| Compound | Space group | System | Functional | Remark | Result |
|---|---|---|---|---|---|
| Mg1 Pb4 Se5 | R3m, rhombohedral | - | PET-MAD-S 1.6 (machine-learned potential) | - | formation energy -0.67 eV per atom |
| Ga1 I4 Na1 Rb2 | P2/m, monoclinic | 2 GPa | DFT-r2SCAN | - | lattice constant a 8.169 Å; lattice constant b 4.682 Å; lattice constant c 8.383 Å; density 4.217 g/cm³; mean distance to the nearest neighbour 3.278 Å; shortest distance from I to its first shell of neighbours 3.188 Å |
| CuPtAgAl | F-43m | - | BLYP | - | density of states within about 0.2 eV of the Fermi level 0.321 states/eV per atom; mean Fermi velocity 10.75 10⁵ m/s |
| Ga1 O8 Sb1 Ta2 | P2, monoclinic | - | TASK | doubtful | mean electron effective mass 2.51 electron masses |
| I1 La1 S1 | R-3m, rhombohedral | - | r2SCAN+D3(BJ) | - | volume 35.2 Å³ per atom |
| Hg1 Li2 Mg1 Sb2 | P-4m2, tetragonal | - | DFT-HSE06 | - | calculated smallest direct gap 0.726 eV |
| As1 B2 Sb1 | R3m, rhombohedral | - | r2SCAN+D4 | doubtful: it includes the strain energy of another functional's geometry | formation energy 0.17 eV per atom |
| NaK2Br3 | I4/mmm | - | DFT-PBEsol | - | lowest optical phonon at the zone centre (negative if imaginary) 36.39 cm⁻¹; mean electronic relative permittivity 2.711; long-wavelength refractive index (mean over directions) 1.647; birefringence (extraordinary less ordinary index) -0.002 |
| N1 O3 Sr2 Ta1 | Cmcm, orthorhombic | biaxially strained by -1.2% in the (010) plane | DFT (LDA) | - | calculated band gap 0.88 eV |
| stannite Cu<sub>2</sub>CdSiTe<sub>4</sub> | - | -3% uniaxial strain parallel to [100] | DFT-HSE06 | - | lowest optical phonon at the zone centre (negative if imaginary) 44.22 cm⁻¹ |
| Y2AsO2 | I4/mmm | - | DFT-r2SCAN | - | density of states within about 0.2 eV of the Fermi level 0.152 states/eV per atom; shear modulus (Hill average) 30.26 GPa; Young's modulus (Hill average) 80.93 GPa; elastic constant C11 160.7 GPa; elastic constant C12 72.28 GPa; elastic constant C13 35.43 GPa |
| C4 Hf1 Si2 V1 | P3m1, trigonal | - | DFT-PBEsol | - | volume 11.8 Å³ per atom |